Computed values

Cu4Gd4Rb2S9(001) (C2/m), S-terminated, with Gd beneath, from the bulk band edges | hybrid DFT (HSE06) | valence band maximum below the vacuum level: 5.53 eV